compound & method & remark & thermochemical threshold at 0 K [eV] \\
\hline
the gas-phase dissociative ionization e⁻ + ScCl2(NEt2) → ScCl(NEt2) + Cl⁺ + 2 e⁻ & CCSD(T)//ωB97X-D3(BJ) & not checked against measurements & 18.36 \\
gas-phase dissociative ionization e⁻ + BH(tBu)2 → BH(tBu)⁺ (rearranged) + tBu + 2 e⁻ & PBE0-D3(BJ)//ωB97X-D3(BJ) & not checked against measurements & 9.53 \\
loss of Cl⁻ from NbCl$_{5}$(C$_{2}$H$_{4}$) on gas-phase electron attachment to leave neutral NbCl$_{4}$(C$_{2}$H$_{4}$) & B2GP-PLYP-D3(BJ)//ωB97X-D3(BJ) & not checked against measurements & -0.54 \\
the gas-phase dissociative ionization e⁻ + Ti(NMe2)3(O2CH) → Ti(NMe2)2(O2CH)⁺ + NMe2 + 2 e⁻ & B2GP-PLYP-D3(BJ)//ωB97X-D3(BJ) & not checked against measurements & 8.93 \\
gas-phase dissociative ionization e⁻ + Zr(NMe2)(OH) → Zr(OH) + NMe2⁺ (rearranged) + 2 e⁻ & PBE0-D3(BJ)//ωB97X-D3(BJ) & not checked against measurements; a ground state's spin is unsure & 9.69 \\
VCl$_{3}$ + rearranged NiPr$_{2}$⁺ + 2e⁻ channel in the electron ionization of gas-phase VCl$_{3}$(NiPr$_{2}$) & PBE0-D3(BJ)//ωB97X-D3(BJ) & not checked against measurements & 7.39 \\
the gas-phase dissociative ionization e⁻ + PMe2(NiPr2) → PMe(NiPr2)⁺ + CH3 + 2 e⁻ & PBE0-D3(BJ)//ωB97X-D3(BJ) & not checked against measurements & 8.89 \\
the gas-phase dissociative electron attachment e⁻ + WFCl5 → WFCl4⁻ + Cl & CCSD(T)//ωB97X-D3(BJ) & not checked against measurements; a large triples correction & -1.11 \\